r2SCAN+rVV10 predicts that Ra$_{2}$Ca$_{2}$Bi$_{2}$O in P6$_{3}$/mmc has a density ρ of 6.45 g/cm3, a decomposition energy (negative if stable) of 116 meV per atom and a cohesive energy of 3.84 eV atom⁻¹.

HSE06+D3 gives Tl$_{2}$Cu$_{2}$GeS$_{4}$ in P2/c a magnetic moment of 0.00 μ_B/atom.

G₀W₀@r2SCAN (with r2SCAN's spin-orbit coupling added) gives CsLiMoO$_{4}$ in I-4 a calculated smallest direct gap from G0W0 with spin-orbit coupling of 7.39 eV and a calculated G0W0+SOC direct–fundamental gap difference of 0.00 eV.

DFT-r2SCAN predicts that TiCoNi$_{2}$ in Ama2 has a maximum on-site magnetic moment of 1.21 μ_B, a saturation magnetic polarisation J$_{s}$ of 0.24 T, a magnitude of the spin polarisation P at the Fermi energy of 50 % and a min(E$_{non}$-FM) − E$_{FM}$ of 37.3 meV per magnetic atom.

VASP (PBEsol with hybrid band edges) gives ZnTe incorporating 36% MgTe and 10^18.5 phosphorus atoms per cm³, grown at 750 °C with anion share 0.67 under a hydrogen pressure of 10^−1 bar and subsequently heat-treated at 450 °C a log10 of the hole concentration in cm⁻³ of 17.34 and a solute supersaturation Δμ of 0.287 eV.

r2SCAN+rVV10 predicts that Cs$_{2}$LiAlCl$_{6}$ in Fm-3m has a density ρ of 3.41 g/cm3, a decomposition energy (negative if stable) of 29 meV per atom and a cohesive energy of 3.65 eV atom⁻¹.

VASP (PBEsol) gives B-doped Si (10^19.8 cm⁻³) grown at 1000 °C (remark: in holes, at the solubility limit) a log10 doping limit (cm⁻³) of 19.91.

RPBE predicts that the (110) surface of EuCu in Pm-3m has a RPBE activation energy for NH$_{3}$* dissociation of 0.98 eV, a DFT-RPBE NH$_{3}$ dissociation barrier starting from the gas-phase molecule of 0.53 eV, a RPBE dissociative adsorption energy of NH$_{3}$ (adjacent fragments) of -0.41 eV, a NH$_{3}$ dissociation TS energy (RPBE) of 0.53 eV and a non-dissociative NH$_{3}$ adsorption energy with the RPBE functional of -0.45 eV.

DFT-r2SCAN predicts that delafossite CuCoO$_{2}$ in R-3m has a density ρ of 6.56 g/cm3, a decomposition energy (negative if stable) of -61 meV per atom and a cohesive energy of 4.69 eV atom⁻¹.

learned potential, on a structure that it relaxed and DFT didn't gives the (001) facet of LaCuSnSb in P4/nmm an E$_{ads}$(H) from an ML potential on its own relaxed geometry without DFT relaxation of -0.21 eV, a ML-potential ΔE$_{ads}$(CH$_{3}$) on the ML-relaxed, not DFT-relaxed, structure of 0.49 eV and a machine-learning force field (MLFF) ΔE$_{ads}$(H) − ΔE$_{ads}$(CH$_{3}$) after MLFF relaxation with no DFT refinement of -0.70 eV.

DFT-r2SCAN gives HfIrSn in P-62m a magnetic moment of 0.00 μ_B/atom.

DFT-r2SCAN gives delafossite AgRhO$_{2}$ in R-3m a magnetic moment of 0.00 μ_B/atom.